DFT results

cubic C2 Ge1 Sc6 Si1 (Fm-3m, no. 225) by r2SCAN => lattice constant a 8.851 Å, density 3.779 g/cm³, mean distance to the nearest neighbour 2.396 Å, shortest distance from Si to its first shell of neighbours 3.129 Å, longest distance from Si to its first shell of neighbours 3.129 Å
chalcopyrite zinc silicon nitride, (110) in-plane biaxial strain of +3% by HSE06 => lattice constant a 4.479 Å, lattice constant c 8.537 Å, density 4.716 g/cm³, mean distance to the nearest neighbour 1.831 Å, shortest distance from Si to its first shell of neighbours 1.759 Å, longest distance from Si to its first shell of neighbours 1.773 Å
wurtzite zinc telluride, under 1 GPa pressure by r2SCAN => lattice constant a 4.285 Å, lattice constant c 7.052 Å, density 5.715 g/cm³, mean distance to the nearest neighbour 2.630 Å, shortest distance from Zn to its first shell of neighbours 2.630 Å, longest distance from Zn to its first shell of neighbours 2.635 Å [experimental value: ZnTe (cubic, F-43m) at ambient pressure: density = 5.636 g/cm³ (single crystal, 298 K); ZnTe (wurtzite, P63mc) at ambient pressure: a = 4.31, c = 7.09 Å (298 K)]
trigonal Ge4 Si1 Sn7 (P3m1, no. 156), (0001) in-plane biaxial strain of +2.4% by r2SCAN => lattice constant a 4.478 Å, lattice constant c 21.27 Å, density 5.168 g/cm³, mean distance to the nearest neighbour 2.674 Å, shortest distance from Sn to its first shell of neighbours 2.616 Å, longest distance from Sn to its first shell of neighbours 2.822 Å
SnBr2I2 (C2/c), at 1.5 GPa by r²SCAN+D3(BJ) => lattice constant a 12.92 Å, lattice constant b 5.699 Å, lattice constant c 10.98 Å, density 4.877 g/cm³, mean distance to the nearest neighbour 2.546 Å, shortest distance from Br to its first shell of neighbours 2.471 Å [experimental value: SnBr2I2 (phase not stated) at ambient pressure: density = 3.631 g/cm³ (288 K)]
Zr2SnS5Se (P3m1), at 1 GPa by r²SCAN+D3(BJ) => lattice constant a 3.671 Å, lattice constant c 17.38 Å, density 4.423 g/cm³, mean distance to the nearest neighbour 2.573 Å, shortest distance from Se to its first shell of neighbours 2.677 Å, longest distance from Se to its first shell of neighbours 2.677 Å
tetragonal ordered In0.6Al0.4P (I-4m2, no. 119), (001) in-plane biaxial strain of +2% by r2SCAN => lattice constant a 4.131 Å, lattice constant c 28.07 Å, density 3.836 g/cm³, mean distance to the nearest neighbour 2.483 Å, shortest distance from In to its first shell of neighbours 2.549 Å, longest distance from In to its first shell of neighbours 2.558 Å
MoSi2-type AlAu2 by r2SCAN => lattice constant a 3.344 Å, lattice constant c 8.792 Å, density 14.22 g/cm³, mean distance to the nearest neighbour 2.735 Å
tetragonal Cr1 Ti4 (I4/m, no. 87) by PBEsol => lattice constant a 7.085 Å, lattice constant c 3.068 Å, density 5.250 g/cm³, mean distance to the nearest neighbour 2.549 Å, shortest distance from Cr to its first shell of neighbours 2.549 Å, longest distance from Cr to its first shell of neighbours 2.549 Å
SnGe6Si (R3m) by r2SCAN => lattice constant a 4.078 Å, lattice constant c 39.95 Å, density 5.045 g/cm³, mean distance to the nearest neighbour 2.458 Å
Sc2SiGeO7 (Cm), -2.25% biaxial strain in the (001) plane by r2SCAN => lattice constant a 6.380 Å, lattice constant b 8.405 Å, lattice constant c 4.897 Å, density 3.906 g/cm³, mean distance to the nearest neighbour 1.741 Å, shortest distance from Ge to its first shell of neighbours 1.742 Å
trigonal C1 Si3 (P3m1, no. 156) by PBEsol => lattice constant a 3.383 Å, lattice constant c 17.62 Å, density 2.747 g/cm³, mean distance to the nearest neighbour 2.017 Å